With PBE+D3(BJ), we obtain for a sheet of BiSbSeTe2 [R3m] (1 layer) (remark: doubtful) a conduction band minimum below the vacuum level of 4.65 eV.
With WC, we obtain for the fcc gold (111) surface (thickness t = 11.8 Å) (remark: doubtful: it includes the strain energy of another functional's geometry) a surface energy γ of 0.99 J/m2. Measurements on Au (Fm-3m) find a mean surface energy of 1.4 J/m² (solid-vapor).